{"formula": "β-Si3N4(0001) with 6.0 NH2 and 6.0 NH per nm²", "case": "band of the symmetric N-H stretch of weakly hydrogen-bonded NH2 bonded to Si (3 modes per cell) at the reacting site before the step N-H* + RuCp2 → N-Ru(C5H5)* + CpH, 1.5 nm² cell", "xc": "HSE06-D3(BJ)", "bond length averaged over the stretching bonds [Å]": 1.009}
{"formula": "orthorhombic MoN", "sg": "No. 62", "case": "rhodium diffusion via vacancies, replacing molybdenum, paired with a molybdenum vacancy, with b < c < a", "xc": "optB86b-vdW on r2SCAN geometries", "remark": "not checked against measurements; the perfect host can distort, which makes this less sure; activation energies built on it missed their lab check", "activation energy for migration in the [010] direction [eV]": 2.91, "upper limit of the migration energy within the (100) plane [eV]": 3.15, "upper bound on the 3D migration barrier [eV]": 3.16, "energy of the highest solute–vacancy exchange transition state above the lowest-energy solute–vacancy pair [eV]": 1.66}